Simulation summary

* Y2Sc3N5 (I4/mmm): PBE formation energy -2.05 eV/atom
* Cd2PbGeAs4 (I-4): WC formation energy 0.02 eV/atom
* GaScN2 (P4/mmm): PET-MAD-S 1.6 (machine-learned potential) formation energy -1.14 eV/atom
* Sr2LaCr3O8 (P4/mmm): PBE+U formation energy -2.80 eV/atom
* NiCuGe2 (Pnnm): PBEsol formation energy -0.15 eV/atom
* HfZrCrN3 (P3m1): PBE formation energy -1.25 eV/atom
* distrontium cuprate (Immm): PBEsol formation energy -2.19 eV/atom
* PbCdSSe (P63mc): rev-vdW-DF2 formation energy -0.51 eV/atom
* NaLiTaNbO6 (R3): MACE-MPA-0+D3(BJ) (machine-learned potential) formation energy -2.75 eV/atom
* Ga2AlP2Sb (Cm): PBE formation energy -0.34 eV/atom
* SnGeS2 (Pmn21): rVV10 formation energy -0.52 eV/atom
* Cs4SnO4 (C2/c): PBE formation energy -1.47 eV/atom
* zirconium nitride (P-6m2): SCAN (remark: doubtful: it includes the strain energy of another functional's geometry) formation energy -1.60 eV/atom [experiment: ZrN (Fm-3m): formation enthalpy -365.3 kJ/mol (298.15 K)]
* NbBGe2 (P3m1): PET-OMat-S (machine-learned potential) formation energy 0.31 eV/atom
* Mo2Co3Pt3 (Pmmm): r²SCAN (remark: doubtful: it includes the strain energy of another functional's geometry) formation energy 0.00 eV/atom
* CsCNSe (Pnma): PBE+D3(BJ) (remark: doubtful: it includes the strain energy of another functional's geometry) formation energy -0.36 eV/atom
* NaHNb2O6 (R3): SevenNet-0 (machine-learned potential) formation energy -2.08 eV/atom
* scandium tantalate (Pmn2_1): PBEsol formation energy -3.14 eV/atom
* BaMnPBi (I4/mmm): LDA (remark: doubtful: it includes the strain energy of another functional's geometry) formation energy -0.57 eV/atom
* AuO2 (Fd-3m): vdW-DF2 formation energy 0.23 eV/atom
* SnSiS4 (I-4): PBEsol formation energy -0.51 eV/atom
* ScCuF4 (R-3m): PW91 (remark: doubtful: it includes the strain energy of another functional's geometry) formation energy -2.82 eV/atom
* NbVC (P3m1): MACE-MPA-0 (machine-learned potential) formation energy -0.47 eV/atom
* KGaSSe (P3m1): PBE+D3(BJ) formation energy -0.21 eV/atom